Computed values

Calculations on the Cu-C pair (Cu on Ir's site and interstitial C) in Ir (Fm-3m) (108-site supercell, 3.36 Å apart, sharing 3 host neighbours, C beside 6 Ir) with r2SCAN yield a minimum C-Ir distance of 2.02 Å.